one Mo atom filling a single Al vacancy 2.1 Å beneath the Al/Co-terminated (110) facet of CoAl by r2SCAN+rVV10 on rescaled rev-vdW-DF2 geometries (remark: the same calculation in rev-vdW-DF2 missed its lab check on pure metals; the slab may have a lower magnetic state) -> Mo_Al defect formation energy with chemical potentials from solid Mo and solid Al 1.36 eV, E_segr from a like site at 4.1 Å depth to this site (negative if exothermic) -0.67 eV
Co(0001) (FM state) with B on one Co site 4.0 Å deep by BEEF-vdW on rescaled rev-vdW-DF2 geometries (remark: the same calculation in rev-vdW-DF2 missed its lab check on pure metals) -> E_f(B_Co) vs. BH3(g) − 3/2 H2(g) and FM solid Co 0.20 eV
Ta substituting for one Ru atom at a depth of 4.6 Å in Ru(10-10) by rev-vdW-DF2 (remark: this method missed its lab check on pure metals) -> Ta_Ru defect formation energy with chemical potentials from solid Ta and solid Ru -0.75 eV
single Ni-for-Rh substitution in the uppermost atomic plane of Rh(110) by rev-vdW-DF2 (remark: this method missed its lab check on pure metals) -> substitution energy relative to bulk Rh and ferromagnetic bulk Ni -0.11 eV, E_segr from a like site at 5.2 Å depth to this site (negative if exothermic) -0.26 eV
Zn in place of one Si atom 3.2 Å below the Si-terminated Mo3Si(110) surface by rev-vdW-DF2 (remark: this method missed its lab check on pure metals) -> Zn_Si defect formation energy with chemical potentials from solid Zn and solid Si 1.08 eV
substitutional Zr on the W site in amorphous W2N, averaged over the different sites by PBEsol on r2SCAN geometries (remark: not checked against measurements; a learned potential made the glass) -> E_sub (vs. bulk Zr and bulk W) -0.61 eV
Al/Sc-terminated (111) face of Al3Sc with one tungsten atom substituted at a top-layer aluminum site by RPBE on rescaled rev-vdW-DF2 geometries (remark: the same calculation in rev-vdW-DF2 missed its lab check on pure metals) -> W_Al defect formation energy with chemical potentials from solid W and solid Al 2.21 eV, E_segr from a like site at 4.9 Å depth to this site (negative if exothermic) 0.79 eV
P substituting for one Si atom in the top layer of the Ni/Si-terminated NiSi(111) surface, indexed with b < a < c by r2SCAN+rVV10 on rescaled rev-vdW-DF2 geometries (remark: the same calculation in rev-vdW-DF2 missed its lab check on pure metals) -> substitution energy E_sub with PH3 gas minus 3/2 H2 as the P reservoir and solid Si as the Si reservoir -0.72 eV, E_segr from a like site at 4.9 Å depth to this site (negative if exothermic) -0.68 eV
substitutional Pd on the W site in amorphous W2N, averaged over the different sites by DFT (r2SCAN) (remark: not checked against measurements; a learned potential made the glass) -> E_sub (vs. bulk Pd and bulk W) 0.02 eV
H substituting for one Ir atom at a depth of 4.4 Å in Ir(111), H sits at the side of the vacancy, whose formation is included by r2SCAN+rVV10 on rescaled rev-vdW-DF2 geometries (remark: the same calculation in rev-vdW-DF2 missed its lab check on pure metals) -> substitution energy (H taken from gaseous ½ H2, Ir returned to solid Ir) 2.07 eV
I_Si in the topmost plane of tetragonal MoSi2(112) (Si termination), I shifts off the site during geometry optimization by r2SCAN+rVV10 on rescaled rev-vdW-DF2 geometries (remark: the same calculation in rev-vdW-DF2 missed its lab check on pure metals) -> E_f(I_Si) vs. HI(g) − 0.5 H2(g) and solid Si -0.57 eV, E_segr from a like site at 4.4 Å depth to this site (negative if exothermic) -4.71 eV
Al-terminated θ-CuAl2(001) surface with one Al atom at 4.7 Å depth replaced by B, B shifts off the site during geometry optimization by BEEF-vdW on rescaled rev-vdW-DF2 geometries (remark: the same calculation in rev-vdW-DF2 missed its lab check on pure metals; run without spin, though it may be magnetic) -> substitution energy E_sub with BH3 gas minus 3/2 H2 as the B reservoir and solid Al as the Al reservoir 1.05 eV
Br_Si defect 2.6 Å beneath the Si-terminated MnP-type RhSi(011) surface, indexed with b < a < c by rev-vdW-DF2 (remark: this method missed its lab check on pure metals) -> E_f(Br_Si) vs. HBr(g) − 0.5 H2(g) and solid Si 3.72 eV
Cu in place of one Al atom in the top plane of the Al/Ru-terminated RuAl(110) surface by rev-vdW-DF2 (remark: this method missed its lab check on pure metals) -> Cu_Al defect formation energy with chemical potentials from solid Cu and solid Al 1.99 eV, E_segr from a like site at 4.2 Å depth to this site (negative if exothermic) -0.19 eV
Pt replacing one Ni atom at a depth of 0.7 Å in Ni-terminated δ-Ni2Si(100), indexed with b < a < c by r2SCAN+rVV10 on rescaled rev-vdW-DF2 geometries (remark: the same calculation in rev-vdW-DF2 missed its lab check on pure metals; the clean slab may be magnetic) -> energy to replace one nickel atom with platinum, using solid platinum and ferromagnetic solid nickel as reservoirs -0.50 eV
molybdenum incorporated at one Si lattice site 4.5 Å beneath the CoSi2(111) surface (Si-terminated) by r2SCAN+rVV10 on rescaled rev-vdW-DF2 geometries (remark: the same calculation in rev-vdW-DF2 missed its lab check on pure metals; the thin clean slab is slightly more stable with its upper planes slid) -> Mo_Si defect formation energy with chemical potentials from solid Mo and solid Si 0.67 eV, E_segr from a like site at 6.1 Å depth to this site (negative if exothermic) 0.03 eV